Calculated properties

Within DFT (r2SCAN), As4 Li1 Na1 Sn4 (P2/m, monoclinic) is found to have a lattice parameter a of 6.970 Å, a cell length b of 3.997 Å, a unit-cell parameter c of 9.228 Å, a calculated density of 5.344 g/cm^3, an average nearest-neighbor distance of 2.741 Å and a β (conventional cell) of 103.5 degrees.

Within DFT (r2SCAN), Al4 N3 P1 (P-43m, cubic) is found to have a VRH shear modulus G of 96.35 GPa, a polycrystalline Young's modulus (Hill) of 241.3 GPa, an elastic constant C11 of 243.5 GPa, an elastic constant C12 of 122.0 GPa, an elastic constant C44 of 131.2 GPa and a ν_VRH of 0.252.